First-principles data

a regular Si-Si bond with added NH near the interface of nitrided SiO2 on Si(001), 1.2 Å into the Si from interface 1 by HISS (remark: one site in one model; one charge is only metastable; a lower structure may be missing; the same calculation in HSE06 missed its lab check) → trap energy ET − EV for the 0/-1 transition, referenced to the Si valence band 4.10 eV, trap energy ET − EV for the 0/-2 transition, referenced to the Si valence band 2.71 eV
silicon dangling bond back-bonded to three silicon atoms near the interface of HfSiO₄ with Si(001), d = 0.6 Å into Si, interface 2: lower Si(001)/HfSiO₄ by r2SCAN meta-GGA (remark: one site in one model; the same calculation in HSE06 failed its lab check) → trap energy ET − EV for the 0/-1 transition, referenced to the Si valence band 0.60 eV
interstitial hydrogen near the interface between Si₃N₄ and Si(001), depth 0.5 Å in Si (interface 1), bonded to 1 N in charge state +1 and to 1 Si in charge state -1 by TASK (remark: one site in one model; its depth differs with its charge; the same calculation in HSE06 missed its lab check) → trap energy ET − EV for the +1/-1 transition, referenced to the Si valence band 0.54 eV
V_Si near the Si₄O₅N₂/Si(001) interface, d = 5.0 Å into Si from interface 2, 4 bonded Si neighbours by HSE06 hybrid DFT (remark: one site in one model; one charge is only metastable; the defect moves or rebonds away from this site; the carrier is trapped on other atoms nearby; this method missed its lab check) → trap energy ET − EV for the -1/-2 transition, referenced to the Si valence band 1.49 eV, (-1/-2) charge transition level below the CBM of Si -0.36 eV, (-1/-2) charge transition level above the VBM of amorphous Si₄O₅N₂ 3.68 eV, trap depth below the conduction band of amorphous Si₄O₅N₂, -1/-2 transition 2.32 eV